Calculated properties

Compound & Symmetry & System & Theory & Remark & Result \\
\hline
RuRh2Al3 & P4/mmm, #123 & Pb at the Al position (Pb_Al) (8-fold site), substituted fraction x = 1/12 & PBEsol & - & energy of substitution 3.43 eV \\
VPt3(0001) slab & P6_3/mmc, #194 & 6.7-Å-thick slab & PBEsol & - & vacuum work function 5.45 eV \\
MgPSe3 & - & S at the Se position (S_Se) in a sheet, substituted fraction x = 1/24 & SCAN+rVV10 & - & electron affinity 3.72 eV \\
A15 Mo3Si & Pm-3n & Ag substituting for Mo, 1 in 24 & r2SCAN & doubtful: the average over energy may be far from the value at the Fermi level itself, and can even change the other way & electronic DOS in a window of about ±0.4 eV centered on the Fermi energy 0.496 states/eV per atom \\
Nb3Sb2Te5 & I-43m & Pb substituting for Sb, 1 in 8 & PBEsol & - & energy of substitution 1.12 eV \\
Ca2Mg6Y(11-20) slab & P6/mmm, #191 & 13.6-Å-thick slab & optPBE-vdW & doubtful: it includes the strain energy of another functional's geometry & E_surf 0.83 J m-2 \\
YAgSn2S4 & P2/m, #10 & - & PBEsol & - & calculated E_gap 0.40 eV \\
CrMnFeGa & F-43m & neutral H interstitial, 32-atom cell & SG4 & - & electronic DOS in a window of about ±0.4 eV centered on the Fermi energy 0.947 states/eV per atom \\
HfZr6In & P-6m2, #187 & Ta at the Zr position (Ta_Zr) (site 1 of 2), 5.56% Ta substitution & LDA & - & electronic DOS in a window of about ±0.4 eV centered on the Fermi energy 1.055 states/eV per atom \\
MgY2Rh3 & P-3m1, #164 & Pd at the Rh position (Pd_Rh) (next to 4 Mg and 4 Y), substituted fraction x = 1/18 & r²SCAN+SOC & doubtful: it includes the strain energy of another functional's geometry & energy of substitution -0.23 eV \\
ZrTiCu(100) slab & P4/nmm, #129 & 4.6-Å-thick slab & PBEsol & - & E_surf 2.15 J m-2 \\
Ti8N3O2(110) slab & C2/m, #12 & 10.1-Å-thick slab & r2SCAN & - & vacuum work function 3.54 eV \\